When rutile GeO2:Mo (P42/mnm) with Mo_Ge on 2.08% of Ge sites, 7.5×10²⁰ cm⁻³ (periodic array of neutral dopants, at the undoped r2SCAN lattice, no spin-orbit coupling) is calculated with TASK on r2SCAN geometries (remark: not checked against measurements), the theoretical mean energy of the second-lowest majority-spin Mo d gap level relative to the VBM is 2.25 eV, the theoretical bottom of the second-lowest majority-spin Mo d level in the gap (above the valence band edge) is 2.25 eV, the theoretical top of the second-lowest majority-spin Mo d level in the gap (above the valence band edge) is 2.26 eV, the occupation of the second-lowest majority-spin Mo d level in the band gap is 100 % and the share on Mo of the second-lowest majority-spin Mo d level in the gap is 71 %.